First-principles data

Crystal	Symmetry	Case	Theory	Remark	Equilibrium activation energy of diffusion by Rh vacancies, from its most stable site (Rh-rich) [eV]	Equilibrium activation energy of diffusion by Rh vacancies, from its most stable site (Al-rich) [eV]
RhAl	Pm-3m	dissolved Ga, rich limits set by the pure elements or spontaneous vacancies, ignoring other compounds	DFT (r2SCAN)	this method missed its lab check; this route is in doubt	9.53	4.18